{"compound": "Cu2IrNi3", "space_group": "P-3m1", "method": "PBEsol", "remark": "doubtful", "net magnetic moment μ [Bohr magnetons per atom]": 0.24}
{"compound": "CoPt", "space_group": "P4/nmm", "system": "(110) surface plane, 7.6 Å thick film", "method": "HSE06", "remark": "doubtful: the cells may be in different spin or electronic states, so their differences needn't come from the stated change", "net magnetic moment μ [Bohr magnetons per atom]": 1.25}